Crystal	Symmetry	Case	Functional	Remark	Result
(101)-oriented α-cristobalite SiO2 with a single-silanol surface concentration of 4.9 × 10¹⁴ cm⁻²	-	C atom (in a molecule with no bond to the surface; bonded to 3 H and C; one of 3 alike) of intact adsorbed tBuCOOH, surface coverage 0.61 nm⁻²	r2SCAN on r2SCAN+rVV10 geometries	-	ground-state Bader charge of C 0.09 e; Bader charge on C in the core-hole state, including the charge of the hole -1.09 e; increase in the adsorbate's Bader electron population with the core hole (an overestimate of the charge transfer) 0.05; range of initial-state C 1s core-level shifts among like atoms (max − min) 0.10 eV
H/Ru(0001) (1 ML, fcc hollow)	-	C atom (in C2H5O; bonded to 2 H, O and C) of reacted MeCHO (turned into C2H5O (with H from the slab, on Ru)), surface coverage 0.99 nm⁻²	r2SCAN on r2SCAN+rVV10 geometries	other products may be lower	ground-state Bader charge of C 0.45 e; Bader charge on C in the core-hole state, including the charge of the hole -0.60 e; increase in the adsorbate's Bader electron population with the core hole (an overestimate of the charge transfer) 0.44
Si(100)-(2×1):H,OH with one of each on every dimer and all OH along the same edge of the row	-	C atom (in C5H8O2; bonded to O and 2 C, and to Si of the surface) of reacted acetylacetone (enol) (inserted into a surface Si-Si bond), surface coverage 0.85 nm⁻²	r2SCAN on r2SCAN+rVV10 geometries	other products may be lower	ground-state Bader charge of C -0.05 e; Bader charge on C in the core-hole state, including the charge of the hole -0.78 e; increase in the adsorbate's Bader electron population with the core hole (an overestimate of the charge transfer) 0.35
bare Mo(110)	-	C atom (in C2H6In; bonded to 3 H and In) of the adsorbed product of the step InMe3 → InMe2* + Me*, coverage 0.89 per nm²	r2SCAN on r2SCAN+rVV10 geometries	the product may have lower forms	ground-state Bader charge of C -0.32 e
monoclinic hafnia	-	C–F complex (C_O–F_O), charge -1, on the O site with 4 Hf at 2.14 to 2.25 Å and the O site with 3 Hf at 2.04 to 2.14 Å, atom: C with 4 Hf at 2.11 to 2.14 Å, 1 F at 2.60 Å and 2 O at 2.68 to 2.73 Å, part of the defect	r2SCAN	-	ground-state Bader charge of C -1.84 e
4H-SiC	P63mc	interstitial C, 4H polytype, charge -2, on the C site with 4 Si at 1.89 Å	r2SCAN	-	q_Bader(C) for one atom 2.4 Å from the defect center -2.72 e; q_Bader(C) for one atom 2.6 Å from the defect center -2.73 e; q_Bader(C) for one atom 2.7 Å from the defect center -2.73 e; q_Bader(Si) for one atom 2.9 Å from the defect center 2.75 e; q_Bader(C) for one atom 2.9 Å from the defect center -2.77 e; q_Bader(C) for one atom 3.0 Å from the defect center -2.77 e
α-aluminum oxide	-	C–Ge complex (C_Al–Ge_Al), charge +2, atom: C with 3 O at 1.30 Å, part of the defect	r2SCAN	-	ground-state Bader charge of C 2.34 e